Simulation summary

An ordered monolayer of the amine C18H39N (R-NH2 → RNH2*, R = octadecyl) on bare Cu(110) (3.72 molecules per nm², 1 per cell) was studied in rev-vdW-DF2, where its n(gauche) for the tail bonds equals 0 per cell, its average number of molecule–surface bonds equals 1 per molecule and its N_ads–Cu_surf bond distance equals 2.11 Å.

Within rev-vdW-DF2, an ordered monolayer of the alcohol C8H18O (R-OH → RO* + ½ H2, R = octyl) on clean silver (111) surface (coverage 5.56 molecules nm⁻², 2 per surface cell) is found to have a n(gauche) for the tail bonds of 0 per cell, an average number of molecule–surface bonds of 3 per molecule and an average O–Ag bond length (molecule–surface) of 2.31 Å.